* SrxBa1−xWO4 (x = 0.25) (I4_1/a, tetragonal), random mixed crystal: r²SCAN V/N 16 A^3/atom
* alpha-Al2O3, Zr(Al)–Cl(O) pair: HSE06 (remark: some electrons of Cl_O–Zr_Al(-3) may be the host's own; the host may rearrange around Cl_O(-1)) E_bind (isolated defects minus complex) for (Cl(O)–Zr(Al))³⁻ from Cl(O)⁻ + Zr(Al)⁻ + e⁻ 1.30 eV
* (101)-oriented Al1 Ba6 Zn1 surface (I4/mmm, tetragonal), terminated by half a layer of Zn, with Ba beneath: r²SCAN surface relaxation Δz of the outer Zn atoms (relative to the slab center, outward positive) -0.56 Å
* (001)-oriented CH3CoNa3O7P2 surface (P2_1/m, monoclinic), terminated by 2 Na, with O beneath: r2SCAN+rVV10 magnetic moment within the atomic spheres of the uppermost Co atoms 2.53 μ_B
* MoxRh1−xO2 (x = 0.75) (P4_2/mnm, tetragonal), random mixed crystal: r2SCAN+U enthalpy of formation -1.8 eV atom⁻¹
* cubic In2O3, Si(In)–Si(In) pair: HSE06 E_bind (isolated defects minus complex) for (Si(In)–Si(In))³⁺ from Si(In)⁺ + Si(In)⁺ + h⁺ 0.70 eV, E_bind (isolated defects minus complex) for (Si(In)–Si(In))²⁺ from Si(In)⁺ + Si(In)⁺ 0.52 eV
* pyrochlore Lu2Sn2O7, Sn(i): r2SCAN with HSE06 band edges (remark: further charges may be stable) zero-phonon line energy E_ZPL for capture of an electron by the defect with charge +3 2.33 eV, reorganization energy for electron capture by the q = +3 defect 1.34 eV, mean phonon energy ħω for electron capture at q = +3 50 meV, lower limit of the Huang-Rhys parameter for electron capture at q = +3 26.9, classical activation energy for non-radiative electron capture by a centre of charge +3 0.19 eV, PL peak position for radiative electron capture by the +3 charge state 1.00 eV
* (100)-oriented Cl5 O2 U2 surface (Cmmm, orthorhombic), terminated by 2 Cl, with U2O2Cl beneath: r²SCAN E_surf 0.1 J/m2